Simulation summary

Within HSE, H interstitial near the amorphous Al2O3/amorphous InGaZnO4 interface (distance to interface 1 = 4.7 Å, in a-InGaZnO4, CN(O) = 1 at q = +1, CN(In) = 1 and CN(Zn) = 1 at q = -1, EF - E_VBM(a-InGaZnO4) = 0, μ referenced to H2 molecules) (remark: one site in one model; its depth differs with its charge; not checked against measurements) is found to have a defect formation energy in charge state -1 of 3.46 eV.
Bis(cyclopentadienyl)dimethylhafnium adsorbed on a full inhibitor layer of acetic acid (bound by AcOH + OH* → C2H3O2* + H2O; 3.4 per nm²) on non-crystalline SiO2 with 4.1 surface OH groups per square nanometer (1.45 nm² surface unit cell, gas-phase pressure of 10 Pa) was studied in transition-state theory on HSE06-D3(BJ)//r²SCAN+rVV10 (remark: not checked against measurements; one patch of a glass that a learned potential made; the slab has a lower form; with estimated vibrations), where its log10(equilibrium coverage) of the molecularly adsorbed species at 250 °C, as a fraction of sites and with reactions neglected equals -7.1.
Within r²SCAN + transition-state theory, V_O in a-In-Ga-Zn-O (In:Ga:Zn = 4:2:3) (simulation cell of 168 atoms, sample ID 3) (remark: a learned potential made the glass; not checked against measurements; corrected for the glass's own relaxation) is found to have a log₁₀(D / cm² s⁻¹) at 100 °C for EF = E_CBM, including trapping at q = 0 of -19.7, a log₁₀(D / cm² s⁻¹) at 200 °C for EF = E_CBM, including trapping at q = 0 of -15.5, a log₁₀(D / cm² s⁻¹) at 300 °C for EF = E_CBM, including trapping at q = 0 of -12.8 and a log₁₀(D / cm² s⁻¹) at 400 °C for EF = E_CBM, including trapping at q = 0 of -11.0.
Within ωB97M-V/SMD//B3LYP-D4, the intermediate in the aqueous cleavage of the Si-H bond of Si(AsH2)(SiH3)(OH)-H (a cluster model of silicon with arsenic) by water (3 further explicit waters, in pure water, associative path; at this point: adduct) is found to have a WBI(Si–H_leaving) of 0.74, an intrinsic atomic orbital partial charge on the central silicon atom of 0.92 e and a leaving H atom charge (IAO) of -0.30 e.